Computed values

Task: estimate the MVS result for TlBr2I [P63/mmc].
Answer: computed minimum direct band gap 2.139 eV

Q: What does HSE give for SnO2 [P3221]?
A: The computed minimum direct band gap is 3.351 eV.
When SnO2 (P42/mnm) is measured, the band gap is 3.6 eV (bulk).

Q: What does DD-r2SCANH give for Rb2YScSe4 [P2/m] ([001] axis strained uniaxially by +1.2%)?
A: The computed minimum direct band gap is 3.101 eV.

Task: estimate the r2SCAN+D3(BJ) result for ordered Hf0.25Zr0.75O2 [P2/m].
Answer: computed minimum direct band gap 4.211 eV